Simulation summary

DFT (r2SCAN) gives Cs3Cu2Br6 (space group I4/mmm) a volume per atom of 34.6 Å³/atom.
r2SCAN+rVV10 predicts that AgOF (space group #71) has a volume per atom of 13.0 Å³/atom.